First-principles data

compound & space group & system & method & remark & substitutional energy [eV] \\
\hline
orthorhombic Sn$_{3}$Ge$_{5}$ & Fmm2, no. 42 & Si incorporated on the Ge sublattice (site 2 of 3), 1 in 20 & PBEsol & - & 0.18 \\
trigonal SrBi$_{2}$O$_{6}$ & P-31m, no. 162 & Mg incorporated on the Bi sublattice, 1 in 6 & PBEsol & - & 1.63 \\
hexagonal Hf$_{5}$AgSn$_{3}$ & P6$_{3}$/mcm, no. 193 & Y incorporated on the Hf sublattice (7-fold site), 1 in 20 & PET-OMat-S (machine-learned potential) & - & -0.43 \\
monoclinic Ag$_{2}$SnSSe$_{2}$ & Cm, no. 8 & Hg incorporated on the Ag sublattice, 1 in 12 & r²SCAN+SOC & doubtful: it includes the strain energy of another functional's geometry & 0.45 \\
rock-salt ScSe & Fm-3m & Mo substituting for Sc, 1 in 16 & LDA & doubtful: it includes the strain energy of another functional's geometry & 3.97 \\
cubic RbKNaSb & F-43m, no. 216 & Sn incorporated on the Sb sublattice, 1 in 8 & PBEsol & - & 1.58 \\
tetragonal ZrPt$_{5}$Sb & P4/mmm, no. 123 & Ta incorporated on the Zr sublattice, 1 in 4 & mBEEF & doubtful: it includes the strain energy of another functional's geometry & 1.73 \\
tetragonal ScRh$_{2}$Si$_{2}$ & I4/mmm, no. 139 & Ag incorporated on the Rh sublattice, 1 in 10 & MACE-MPA-0 (machine-learned potential) & - & 2.20 \\